Simulation summary

HSE06 (partly with r²SCAN force constants) + T-matrix and Boltzmann transport gives Mg at the B position (MgB) in zinc-blende boron nitride (defect charge -1, concentration 1e20 cm⁻³, carrier-phonon scattering not included) (remark: the same calculation in r2SCAN missed its lab check on dopants that give free carriers; the defect's scattering is probably a little low) a relative reduction in κ_ph (300 K) of 54 % and a defect contribution to the thermal resistivity at room temperature of 1.3 m K/kW.
HSE06 (partly with r²SCAN force constants) + T-matrix and Boltzmann transport predicts that As at the O position (AsO) in zinc oxide (charge state -1, free-carrier scattering neglected, defect concentration 1 × 10²⁰ cm⁻³, directionally averaged) (remark: the same calculation in r2SCAN missed its lab check on dopants that give free carriers; the defect's scattering is probably a little low) has a relative reduction in κ_ph (300 K) of 43 % and a defect contribution to the thermal resistivity at room temperature of 14 m K/kW.
HSE06 (partly with r²SCAN force constants) + T-matrix and Boltzmann transport gives interstitial Ni (Niᵢ) in aluminum nitride (q = +2, S = 2/2, n_def = 1×10²⁰ cm⁻³, without phonon–carrier scattering, orientational average) (remark: the same calculation in r2SCAN missed its lab check on dopants that give free carriers; the defect's scattering is probably a little low; leaves out scattering by the defect's spin or reorientation) a relative reduction in κ_ph (300 K) of 55 % and a defect contribution to the thermal resistivity at room temperature of 3.6 m K/kW.
HSE06 (partly with r²SCAN force constants) + T-matrix and Boltzmann transport predicts that vanadium at the C position in 4H-silicon carbide (polytype 4H, site C(k), defect charge +3, V relaxed off-site (akin to interstitial + adjacent vacancy), defect density 1e20 cm^-3, scattering by free carriers excluded, direction-averaged) (remark: the same calculation in r2SCAN missed its lab check on dopants that give free carriers; the defect's scattering is probably a little low; from a small supercell, whose images affect the defect strongly) has a relative reduction in κ_ph (300 K) of 68 % and a defect contribution to the thermal resistivity at room temperature of 4.4 m K/kW.
HSE06 (partly with r²SCAN force constants) + T-matrix and Boltzmann transport predicts that Ta at the In position (TaIn) in indium arsenide (defect charge +2, concentration 1e20 cm⁻³, carrier-phonon scattering not included) (remark: the same calculation in r2SCAN missed its lab check on dopants that give free carriers; the defect's scattering is probably a little low; the change in the bonds probably reaches beyond the atoms calculated; from a small supercell, whose images affect the defect strongly) has a relative reduction in κ_ph (300 K) of 48 % and a defect contribution to the thermal resistivity at room temperature of 35 m K/kW.
HSE06 (partly with r²SCAN force constants) + T-matrix and Boltzmann transport gives interstitial Cu in zinc-blende InP (F-43m) (charge +1, no free-carrier scattering, 1e20 defects/cm³) (remark: the same calculation in r2SCAN missed its lab check on dopants that give free carriers; the defect's scattering is probably a little low; rough, as it relaxed to another structure than r2SCAN's; that move may be an artifact of one k-point) a relative reduction in κ_ph (300 K) of 61 % and a defect contribution to the thermal resistivity at room temperature of 22 m K/kW.
PBEsol (partly with r²SCAN force constants) + T-matrix and Boltzmann transport predicts that Nb at the Al position (NbAl) in sapphire (alumina) (q = -1, S = 3/2, n_def = 1×10²⁰ cm⁻³, without phonon–carrier scattering, orientational average) (remark: the same calculation in r2SCAN missed its lab check on dopants that give free carriers; the defect's scattering is probably a little low; leaves out scattering by the defect's spin or reorientation) has a relative reduction in κ_ph (300 K) of 29 % and a defect contribution to the thermal resistivity at room temperature of 11 m K/kW.
PBEsol (partly with r²SCAN force constants) + T-matrix and Boltzmann transport predicts that Cl on C's site in C (Fd-3m) (charge +2, 1 unpaired electron, no free-carrier scattering, 1e20 defects/cm³) (remark: the same calculation in r2SCAN missed its lab check on dopants that give free carriers; leaves out scattering by the defect's spin or reorientation; from a small supercell, whose images affect the defect strongly; the force constants are rough) has a relative reduction in κ_ph (300 K) of 81 % and a defect contribution to the thermal resistivity at room temperature of 1.9 m K/kW.
HSE06 (partly with r²SCAN force constants) + T-matrix and Boltzmann transport predicts that Ge at the Si position (GeSi) in beta-silicon nitride (isotropic average, with 1e20 neutral defects per cm³) (remark: the same calculation in r2SCAN missed its lab check; this method makes the pure crystal's conductivity far too high; a defect's relative effect may be much too large) has a relative reduction in κ_ph (300 K) of 47 %.
PBEsol (partly with r²SCAN force constants) + T-matrix and Boltzmann transport gives P at the Sn position (PSn) in tetragonal rutile tin dioxide (charge state +1, free-carrier scattering neglected, defect concentration 1 × 10²⁰ cm⁻³, directionally averaged) (remark: the same calculation in r2SCAN missed its lab check on dopants that give free carriers; the defect's scattering is probably a little low) a relative reduction in κ_ph (300 K) of 23 % and a defect contribution to the thermal resistivity at room temperature of 7.7 m K/kW.
HSE06 (partly with r²SCAN force constants) + T-matrix and Boltzmann transport predicts that Zn at the Al position (ZnAl) in aluminum arsenide (defect charge -1, concentration 1e20 cm⁻³, carrier-phonon scattering not included) (remark: the same calculation in r2SCAN missed its lab check on dopants that give free carriers; the defect's scattering is probably a little low) has a relative reduction in κ_ph (300 K) of 51 % and a defect contribution to the thermal resistivity at room temperature of 10 m K/kW.
PBEsol (partly with r²SCAN force constants) + T-matrix and Boltzmann transport predicts that Zr at the Ge position (ZrGe) in zinc-blende GeSi (ordered structure, neutral charge state, off-center Zr, defect concentration 1×10²⁰ cm⁻³) (remark: the same calculation in r2SCAN missed its lab check; from a small supercell, whose images affect the defect strongly; the real, disordered material conducts heat much less well) has a relative reduction in κ_ph (300 K) of 64 % and a defect contribution to the thermal resistivity at room temperature of 17 m K/kW.
r²SCAN + T-matrix and Boltzmann transport predicts that a vacancy on N's site in wurtzite GaN (P63mc) (charge +1, no free-carrier scattering, 1e20 defects/cm³, averaged over directions) (remark: this method missed its lab check on dopants that give free carriers; the defect's scattering is probably a little low; a lower structure may have been missed; this charge state may not be the stable one) has a relative reduction in κ_ph (300 K) of 61 % and a defect contribution to the thermal resistivity at room temperature of 6.5 m K/kW.
HSE06 (partly with r²SCAN force constants) + T-matrix and Boltzmann transport predicts that interstitial Cr (Crᵢ) in zinc-blende boron phosphide (F4̄3m) (uncharged defects, concentration 1×10^20 cm^-3) (remark: the same calculation in r2SCAN missed its lab check; from a small supercell, whose images affect the defect strongly) has a relative reduction in κ_ph (300 K) of 65 % and a defect contribution to the thermal resistivity at room temperature of 3.5 m K/kW.
HSE06 (partly with r²SCAN force constants) + T-matrix and Boltzmann transport predicts that Mg on Be's site in wurtzite BeO (P63mc) (charge -2, no free-carrier scattering, 1e20 defects/cm³, averaged over directions) (remark: the same calculation in r2SCAN missed its lab check on dopants that give free carriers; the defect's scattering is probably a little low) has a relative reduction in κ_ph (300 K) of 76 % and a defect contribution to the thermal resistivity at room temperature of 8.2 m K/kW.
PBEsol (partly with r²SCAN force constants) + T-matrix and Boltzmann transport gives As at the Ga position (AsGa) in alpha-gallium oxide (isotropic average, with 1e20 neutral defects per cm³) (remark: the same calculation in r2SCAN missed its lab check; may not be converged in the phonon mesh) a relative reduction in κ_ph (300 K) of 7.6 % and a defect contribution to the thermal resistivity at room temperature of 5.4 m K/kW.
HSE06 (partly with r²SCAN force constants) + T-matrix and Boltzmann transport gives Si on Ge's site in diamond-cubic Ge (Fd-3m) (neutral, 1e20 defects/cm³) (remark: the same calculation in r2SCAN missed its lab check) a relative reduction in κ_ph (300 K) of 12 % and a defect contribution to the thermal resistivity at room temperature of 2.0 m K/kW.
PBEsol (partly with r²SCAN force constants) + T-matrix and Boltzmann transport predicts that Zr at the Ga position (ZrGa) in gallium arsenide (defect charge +1, concentration 1e20 cm⁻³, carrier-phonon scattering not included) (remark: the same calculation in r2SCAN missed its lab check on dopants that give free carriers; the defect's scattering is probably a little low; from a small supercell, whose images affect the defect strongly) has a relative reduction in κ_ph (300 K) of 47 % and a defect contribution to the thermal resistivity at room temperature of 24 m K/kW.
r²SCAN + T-matrix and Boltzmann transport gives Ge at the In position (GeIn) in indium gallium zinc oxide (R3m) (ordered approximant, 1e20 defects/cc, each with charge +1, excl. free-carrier scattering, directional avg.) (remark: this method missed its lab check on dopants that give free carriers; the defect's scattering is probably a little low; the real, disordered material conducts heat much less well; probably a little high, from the phonon mesh) a relative reduction in κ_ph (300 K) of 7.6 % and a defect contribution to the thermal resistivity at room temperature of 3.3 m K/kW.
PBEsol (partly with r²SCAN force constants) + T-matrix and Boltzmann transport gives a H substitutional (HSi) in silicon (charge state +1, off-site H (interstitial–vacancy-like), free-carrier scattering neglected, defect concentration 1×10²⁰ cm⁻³) (remark: the same calculation in r2SCAN missed its lab check on dopants that give free carriers; from a small supercell, whose images affect the defect strongly; rough, as an atom is too loosely held to be harmonic; sensitive to a small gap between the defect's levels) a relative reduction in κ_ph (300 K) of 77 % and a defect contribution to the thermal resistivity at room temperature of 26 m K/kW.
PBEsol (partly with r²SCAN force constants) + T-matrix and Boltzmann transport predicts that interstitial Si (Siᵢ) in zinc-blende aluminum phosphide (F4̄3m) (defect charge +2, concentration 1e20 cm⁻³, carrier-phonon scattering not included) (remark: the same calculation in r2SCAN missed its lab check on dopants that give free carriers; the defect's scattering is probably a little low) has a relative reduction in κ_ph (300 K) of 58 % and a defect contribution to the thermal resistivity at room temperature of 17 m K/kW.
PBEsol (partly with r²SCAN force constants) + T-matrix and Boltzmann transport gives C at the Mg position (CMg) in magnesium oxide (1 × 10²⁰ defects per cm³ in the -2 charge state, 2 unpaired spins each, carbon displaced to an interstitial-like position next to its vacated site, excluding scattering by free carriers) (remark: the same calculation in r2SCAN missed its lab check on dopants that give free carriers; the defect's scattering is probably a little low; leaves out scattering by the defect's spin or reorientation) a relative reduction in κ_ph (300 K) of 42 % and a defect contribution to the thermal resistivity at room temperature of 13 m K/kW.
HSE06 (partly with r²SCAN force constants) + T-matrix and Boltzmann transport gives As at the Al position (AsAl) in aluminum antimonide (uncharged defects, concentration 1×10^20 cm^-3) (remark: the same calculation in r2SCAN missed its lab check; from a small supercell, whose images affect the defect strongly) a relative reduction in κ_ph (300 K) of 70 % and a defect contribution to the thermal resistivity at room temperature of 34 m K/kW.
HSE06 (partly with r²SCAN force constants) + T-matrix and Boltzmann transport gives Sb at the P position (SbP) in gallium phosphide (uncharged defects, concentration 1×10^20 cm^-3) (remark: the same calculation in r2SCAN missed its lab check) a relative reduction in κ_ph (300 K) of 61 % and a defect contribution to the thermal resistivity at room temperature of 14 m K/kW.